When neutral antisite Ni on the Cu sublattice (Ni_Cu) (4-fold site) in Sr₂Cu₃NiAs₄ (space group P4̄m2) (supercell size: 30 atoms) is calculated with r²SCAN, the mean outward displacement of first-shell atoms from the defect site is -0.065 angstrom and the largest host-atom relaxation distance is 0.066 angstrom.
When the (11-20) surface of Ti2PtNiAl2 (space group P-6m2) (4.3 Å film) is calculated with r²SCAN, the calculated band gap is 0.00 eV.
We ran r²SCAN on the (111) surface of La₆CSb₂ (space group Fm3̄m) (t_film = 11.5 Å) and found that its vacuum work function is 2.83 eV.
When the (001) surface of ordered Si₀.₅Sn₀.₅ (space group P4₃22) (slab thickness 11.9 Å, H-passivated) is calculated with PBEsol, the VBM depth below vacuum is 4.79 eV.
We ran LDA on the (010) surface of CoCrP2 (space group P21/m) (10.7 Å film) and found that its mean density of states in a window of roughly ±0.2 eV centred on EF is 0.809 states/eV per atom, its spin polarisation of the electronic states near the Fermi level is 3.43 % and its highest spin moment of any atom is 1.176 Bohr magnetons.
When the (010) surface of PtNiCu₆ (space group C2/m) (t_film = 3.6 Å) is calculated with PBEsol, the calculated band gap is 0.00 eV.
When the (101̄0) surface of La₃Pd₂CuAl₃ (space group P6̄2m) (t_film = 6.3 Å) is calculated with r²SCAN, the mean nearest-neighbour (NN) spacing is 2.746 angstrom, the film thickness measured between the outermost atomic centers is 5.024 angstrom and the shortest interatomic distance d_min is 2.631 angstrom.
We ran PBEsol on ordered Cs₀.₅K₀.₅C (space group Pnma) and found that its average volume per atom is 26.3 Å³/atom.
We ran AM05 on neutral antisite Mn on the Mg sublattice (Mn_Mg) (next to 12 Mg) in Mg₁₄YMn (space group P6̄m2) (supercell size: 32 atoms) and found that its mean density of states in a window of roughly ±0.4 eV centred on EF is 0.616 states/eV per atom, its spin polarisation of the electronic states near the Fermi level is -20.80 %, its cell spin magnetic moment is 12.14 Bohr magnetons and its highest spin moment of any atom is 3.823 Bohr magnetons.
When Cs₂ThH₂S₄ (space group P1̄) is calculated with MACE-MPA-0 (machine-learned potential), the formation energy is -1.23 eV atom⁻¹.
We ran HSE06 on PbCd₃Se₂Te₂ (space group Pm) and found that its calculated widest DOS gap near the Fermi level EF is 1.652 eV and its calculated energy of the lowest unoccupied state relative to the highest occupied state is 1.652 eV.
We ran HSE06 on the (100) surface of Sr₂Ca₂Bi₂S (space group I4/mmm) (t_film = 10.3 Å) and found that its VBM depth below vacuum is 3.43 eV.
We ran HSE06 on a neutral vacant N site (Va_N) (site 1 of 4) in GaAl₂N₃ (space group C2/m) (supercell size: 48 atoms, reference: pure elements) and found that its E_f is 5.17 eV.
When Pr₂Fe₂O₃Se₂ (space group I4/mmm) is calculated with PBEsol (remark: doubtful), the mean density of states in a window of roughly ±0.2 eV centred on EF is 2.173 states/eV per atom.
When Ga₃Al₃P₂As₄ (space group Pm) is calculated with PBEsol, the calculated widest DOS gap near the Fermi level EF is 1.156 eV and the calculated energy of the lowest unoccupied state relative to the highest occupied state is 1.156 eV.
We ran r2SCAN+D3(BJ)-ATM on ordered Sn₀.₈Ge₀.₂Se₂ (space group C2/m) and found that its calculated band gap is 0.58 eV.
We ran r²SCAN on a neutral Rh self-interstitial (Rhᵢ) in hcp Rh (supercell size: 36 atoms, reference: pure elements) (remark: doubtful: it includes the strain energy of another functional's geometry) and found that its E_f is 7.78 eV.
We ran r²SCAN on Ga incorporated on the Si sublattice (Ga_Si) (3-fold site) in Ba₂Si (space group P31m) (1/9 substitution) and found that its a is 8.741 angstrom, its unit-cell parameter c is 5.237 angstrom, its mean distance between the dopant and its 3 nearest neighbours is 3.274 angstrom and its relative variation of the volume per atom is 0.809 %.
We ran r2SCAN+SOC on a neutral vacant Ga site (Va_Ga) (5-fold site) in Ba₂AuGa₃Ge₄ (space group P4̄m2) (supercell size: 40 atoms) and found that its mean density of states in a window of roughly ±0.4 eV centred on EF is 0.330 states/eV per atom.
We ran PET-OMat-S (machine-learned potential) on a neutral Ta vacancy (14-fold site) in Ta3Ni2 (space group I4/mmm) (25-atom cell, Ta-rich) and found that its E_f is 2.93 eV.
When Mg₂PtSn (space group P4/mmm) is calculated with vdW-DF2, the lowest zone-centre optic mode frequency (negative when imaginary) is 25.50 cm⁻¹.
We ran HSE06 on the (110) surface of Sc₃AgIn₂ (space group P4/mmm) (t_film = 9.5 Å) and found that its vacuum work function is 3.87 eV.
When CaPtAl₃ (space group Fmm2) is calculated with OFR2, the mean density of states in a window of roughly ±0.4 eV centred on EF is 0.433 states/eV per atom.
When AcCuTeO6 (space group P312) is calculated with HSE06, the a is 5.157 angstrom and the unit-cell parameter c is 5.394 angstrom.
We ran HSE03 on a (110) surface slab of TiRhAs (thickness t ≈ 8 Å (ordered-cell indices), Sb substitution at the outermost As sites) and found that its E_vac − E_CBM is 4.07 eV.
We ran BLYP on Cu4ZnCdAl2Te8 (space group Amm2) and found that its mean density of states in a window of roughly ±0.4 eV centred on EF is 0.472 states/eV per atom.
When the (001) surface of TaRh₂ (space group Cmcm) (t_film = 7.8 Å) is calculated with r²SCAN, the mean density of states in a window of roughly ±0.2 eV centred on EF is 0.730 states/eV per atom.
We ran PBEsol on a (001) film of YCoAl2 (about 14 Å thick, with Ge for the outermost Al) and found that its vacuum work function is 4.28 eV.
When the (001) surface of V₃W (space group Cmcm) (t_film = 8.5 Å) is calculated with r²SCAN, the vacuum work function is 4.87 eV.
When Bi incorporated on the Te sublattice (Bi_Te) (next to 3 Ir) in RhIr₂Te₆ (space group C2/m) (8.33% Bi doping) is calculated with TASK, the mean density of states in a window of roughly ±0.4 eV centred on EF is 0.306 states/eV per atom.
We ran r²SCAN on a neutral vacant Si site (Va_Si) (site 1 of 4) in ordered Hf₀.₅Ti₀.₅Si₂ (space group Pmma) (supercell size: 48 atoms) and found that its mean density of states in a window of roughly ±0.4 eV centred on EF is 0.239 states/eV per atom.
When the (100) surface of Au₈Zn₂Sn (space group C2/m) (t_film = 21.2 Å) is calculated with r2SCAN+SOC, the calculated band gap is 0.00 eV.